DFT results

LuMnPt in P-62m by r2SCAN meta-GGA -> largest site-resolved magnetic moment 4.03 μB, saturation magnetisation μ_0M_s 0.00 T, absolute value of the spin polarization at E_F 0.0 %, FM stabilisation energy against the most favourable competing order -81.8 meV per magnetic atom
NaCoN in P2_1/c by r2SCAN meta-GGA -> largest site-resolved magnetic moment 1.26 μB, saturation magnetisation μ_0M_s 0.00 T, FM stabilisation energy against the most favourable competing order -134 meV per magnetic atom
NiMnS2 in I-42d by r2SCAN meta-GGA -> largest site-resolved magnetic moment 3.96 μB, saturation magnetisation μ_0M_s 0.47 T, absolute value of the spin polarization at E_F 100 %, FM stabilisation energy against the most favourable competing order 25 meV per magnetic atom
Na3ZnNi4O8 in P2/m by r2SCAN meta-GGA (remark: the magnetic order is undecided) -> largest site-resolved magnetic moment 1.60 μB, saturation magnetisation μ_0M_s 0.00 T, FM stabilisation energy against the most favourable competing order -3 meV per magnetic atom
TiCrAs in I4/mmm by r2SCAN meta-GGA -> largest site-resolved magnetic moment 2.70 μB, saturation magnetisation μ_0M_s 0.00 T, absolute value of the spin polarization at E_F 0.0 %, FM stabilisation energy against the most favourable competing order -229.6 meV per magnetic atom
Cu2Mn2GeS5 in C2 by r2SCAN meta-GGA -> largest site-resolved magnetic moment 4.03 μB, saturation magnetisation μ_0M_s 0.00 T, FM stabilisation energy against the most favourable competing order -101.7 meV per magnetic atom
Sr2FeMoO6 in I4/mmm by r2SCAN+U (remark: the magnetic order is undecided) -> largest site-resolved magnetic moment 3.93 μB, saturation magnetisation μ_0M_s 0.38 T, absolute value of the spin polarization at E_F 100 %, FM stabilisation energy against the most favourable competing order -66 meV per magnetic atom; vs experimental value: saturation moment per atom = 0.3 μB (double perovskite, polycrystal, reduced by Fe/Mo antisite disorder)
Gd2HfOs6 in R-3m by r2SCAN meta-GGA -> largest site-resolved magnetic moment 7.10 μB, absolute value of the spin polarization at E_F 0.0 %, FM stabilisation energy against the most favourable competing order 0.0 meV per magnetic atom
Ca2MgMn2P2O2 in I4/mmm by r2SCAN meta-GGA -> largest site-resolved magnetic moment 3.64 μB, saturation magnetisation μ_0M_s 0.00 T, FM stabilisation energy against the most favourable competing order -557.1 meV per magnetic atom
CaCuSi in P6_3/mmc by r2SCAN meta-GGA -> largest site-resolved magnetic moment 0.04 μB, saturation magnetisation μ_0M_s 0.04 T, absolute value of the spin polarization at E_F 46 %
W2CoNiSi2 in Ama2 by r2SCAN meta-GGA -> largest site-resolved magnetic moment 0.64 μB, saturation magnetisation μ_0M_s 0.14 T, absolute value of the spin polarization at E_F 35 %, FM stabilisation energy against the most favourable competing order 11 meV per magnetic atom
YTa2Os3 in P4mm by r2SCAN meta-GGA -> largest site-resolved magnetic moment 0.13 μB, saturation magnetisation μ_0M_s 0.02 T, absolute value of the spin polarization at E_F 0.0 %, FM stabilisation energy against the most favourable competing order 2 meV per magnetic atom
NaRuB2O6 in P2_1 by r2SCAN meta-GGA -> largest site-resolved magnetic moment 1.23 μB, saturation magnetisation μ_0M_s 0.00 T, FM stabilisation energy against the most favourable competing order -247.8 meV per magnetic atom
Ag2F3 in Pnma by r2SCAN meta-GGA -> largest site-resolved magnetic moment 0.49 μB, saturation magnetisation μ_0M_s 0.00 T, FM stabilisation energy against the most favourable competing order -33 meV per magnetic atom
Li4Cr2TcO7 in Cm by r2SCAN+rVV10 -> largest site-resolved magnetic moment 2.33 μB, saturation magnetisation μ_0M_s 0.00 T, FM stabilisation energy against the most favourable competing order -148 meV per magnetic atom
TaMnBe in Cmcm by r2SCAN meta-GGA -> largest site-resolved magnetic moment 2.44 μB, saturation magnetisation μ_0M_s 0.00 T, absolute value of the spin polarization at E_F 0.0 %, FM stabilisation energy against the most favourable competing order -175 meV per magnetic atom